First-principles data

Co3Rh (0001) surface (P6_3/mmc, No. 194), 6.1 Å slab
functional: hybrid DFT (HSE06)
remark: doubtful: the cells may be in different spin or electronic states, so their differences needn't come from the stated change
density of states within about 0.2 eV of the Fermi level: 0.263 states/eV per atom
spin polarisation near the Fermi level: -39.42 %
largest spin moment on one atom: 2.301 μB

SrNiGe2 (Cmmm), (100) surface, 4.1 Å film
functional: DFT (PBEsol)
density of states within about 0.2 eV of the Fermi level: 0.654 states/eV per atom

Bi2Si3O9 (P6_3/m, No. 176), substitutional Na on the Bi site (Na_Bi), substituted fraction x = 1/4
functional: DFT (PBEsol)
theoretical widest gap near the Fermi level: 2.287 eV
theoretical gap between filled and empty levels: 0.870 eV

Ga2AsSb (P1), In substituting for Ga (site 8 of 8), 1 in 16
functional: DFT (r2SCAN)
lattice constant a: 4.197 Å
lattice constant b: 7.257 Å
lattice constant c: 14.51 Å
mean distance from the doped site to its 4 nearest neighbours: 2.689 Å
change in volume per atom: 1.402 %

AuAgBiSe3 (P21/m), (010) surface, 6.1 Å film
functional: PET-OMAD-S (machine-learned potential)
surface energy: 0.31 J/m2

Ti7HfC2N2 (Pmm2, No. 25), substitutional F on the N site (F_N) (next to 2 Hf and 4 Ti), substituted fraction x = 1/6
functional: optB88-vdW
density of states within about 0.4 eV of the Fermi level: 0.617 states/eV per atom

Sn4NiPd2 (10-11) surface (R-3m, No. 166), 3.6 Å slab
functional: DFT (r2SCAN)
remark: doubtful
density of states within about 0.2 eV of the Fermi level: 0.612 states/eV per atom

BiPr2O2 (101) surface (I4/mmm, No. 139), 11.3 Å slab
functional: DFT (PBEsol)
remark: doubtful
magnetic moment: 0.80 μB/atom

La2ZnCd2Ga2 (Cm)
functional: DFT (PBEsol)
theoretical band gap: 0.00 eV

Sn8Ge2S9Se (P1, No. 1), neutral Sn monovacancy (V_Sn) (site 5 of 8), relative to the pure elements, supercell of 40 atoms
functional: rMS-RPBEl
remark: doubtful: it includes the strain energy of another functional's geometry
formation energy: 0.04 eV

SnGe2STe2 (P3m1, No. 156), neutral Te on the S site (Te_S), relative to the pure elements, supercell of 24 atoms
functional: DFT (r2SCAN)
formation energy: 0.41 eV

Ni5Cr (10-10) surface (P-62m, No. 189), 11.0 Å slab
functional: DFT (PBEsol)
work function: 4.83 eV

Ga2Na2GeS6 (Fdd2, No. 43), neutral Na interstitial (Na_i), cell size N_atoms = 44
functional: DFT (r2SCAN)
net spin moment of the cell: 1 μB
largest spin moment on one atom: 0.197 μB

NaSbS2 (C2/m, No. 12)
functional: HSE06+BSE
median energy of the optical transitions: 3.581 eV

W4NbTa2 (Cm, No. 8), neutral W monovacancy (V_W) (site 3 of 4), relative to the pure elements, supercell of 28 atoms
functional: OFR2
remark: doubtful: it includes the strain energy of another functional's geometry
formation energy: 4.05 eV

Sn4BiTe5 (I4/m), I substituting for Te (next to 1 Bi and 5 Sn), 1 in 15
functional: hybrid DFT (HSE06)
density of states within about 0.4 eV of the Fermi level: 0.374 states/eV per atom

La4SrSe5 (001) surface (I4/mmm, No. 139), 15.1 Å slab
functional: r²SCAN+D3(BJ)
work function: 2.42 eV

Ru5TiSi4 (101) surface (P4/mmm, No. 123), 5.8 Å slab
functional: DFT (r2SCAN)
surface energy: 2.71 J/m2

Al3Ti (I4/mmm, No. 139), substitutional Nb on the Al site (Nb_Al) (site 3 of 5), x_Nb = 4.17%
functional: TM
density of states within about 0.4 eV of the Fermi level: 0.426 states/eV per atom

NiVGe (010) surface (P2_1/m, No. 11), 12.1 Å slab
functional: DFT (PBEsol)
surface energy: 2.19 J/m2

ZnPdLa3, (110)-oriented film, roughly 10 angstroms thick, using the ordered phase's crystallographic axes, outermost lanthanum atoms replaced by neodymium
functional: DFT (PBEsol)
theoretical band gap: 0.00 eV

Cd3Mg3S2Te4 (P1, No. 1), neutral Te on the Cd site (Te_Cd) (site 1 of 3), cell size N_atoms = 36
functional: hybrid DFT (HSE06)
theoretical widest gap near the Fermi level: 1.647 eV
theoretical gap between filled and empty levels: 1.647 eV

Ag2CuSnSe4 (I-4), (100) surface, 11.7 Å film
functional: hybrid DFT (HSE06)
theoretical smallest direct gap: 0.265 eV

In8N3As5 (Pmm2, No. 25), substitutional Si on the As site (Si_As) (site 1 of 3), substituted fraction x = 1/10
functional: DFT (PBEsol)
theoretical gap between filled and empty levels: 0.000 eV

Ca3SbBr3 (Pm-3m, No. 221), substitutional Si on the Sb site (Si_Sb), substituted fraction x = 1/4
functional: DFT (PBEsol)
remark: doubtful: the moment doesn't fit the electron count, so bands are partly filled on this k-mesh
net spin moment of the cell: 0.778 μB
largest spin moment on one atom: 0.272 μB

Y5SiSe4 (I4/m), (100) surface, 4.5 Å film
functional: MS1
remark: doubtful: it includes the strain energy of another functional's geometry
surface energy: 0.91 J/m2

Mg2NaKP2 (P4mm, No. 99), substitutional Te on the P site (Te_P) (site 2 of 2), substituted fraction x = 1/8
functional: TPSSh
theoretical gap between filled and empty levels: 0.000 eV

Mg4Zn3 (P6/mmm), neutral He interstitial, 42-atom cell
functional: DFT (r2SCAN)
density of states within about 0.4 eV of the Fermi level: 0.289 states/eV per atom

Sn4Cu (101) surface (P4/nbm, No. 125), 8.6 Å slab
functional: hybrid DFT (HSE06)
theoretical band gap: 0.00 eV

SnHf2S6, neutral S monovacancy (V_S) in a sheet, cell size N_atoms = 36
functional: hybrid DFT (HSE06)
remark: doubtful
electron affinity: 5.25 eV

Zn2Au4Ce (I4/mmm, No. 139)
functional: MS-PBEl
remark: doubtful: the cell isn't fully relaxed
magnetic moment: 0.12 μB/atom

In6Al2P5As3 (P1), neutral As vacancy (next to 1 Al and 3 In), 32-atom cell
functional: DFT (LDA)
theoretical widest gap near the Fermi level: 0.432 eV
theoretical gap between filled and empty levels: 0.000 eV